DFT-PBEsol predicts that wurtzite magnesium telluride has a frequency of the lowest Γ-point optical mode (negative values denote imaginary frequencies) of 36.47 cm-1, a mean clamped-ion dielectric constant of 5.596, a long-wavelength refractive index n_∞ averaged over polarisation directions of 2.366 and an optical birefringence (extraordinary minus ordinary) of 0.026.
DFT (r2SCAN) gives CaIn2PbBr6 [R3] a frequency of the lowest Γ-point optical mode (negative values denote imaginary frequencies) of 31.62 cm-1, a mean clamped-ion dielectric constant of 3.989, a long-wavelength refractive index n_∞ averaged over polarisation directions of 1.997 and an optical birefringence (extraordinary minus ordinary) of -0.041.
PET-MAD-S 1.6 (machine-learned potential) gives Ti3Mo3Ge2Si [P-62m] (+1% uniaxial strain along [0001]) a frequency of the lowest Γ-point optical mode (negative values denote imaginary frequencies) of 115.7 cm-1.
DFT-PBEsol predicts that LiNbRhGa [F-43m, no. 216] has a frequency of the lowest Γ-point optical mode (negative values denote imaginary frequencies) of 192.2 cm-1, an orientation-averaged phonon thermal conductivity at 300 K of 26.32 W/mK, a directionally averaged lattice thermal conductivity at 300 K without isotope scattering of 27.39 W/mK and an optical birefringence (extraordinary minus ordinary) of 0.000.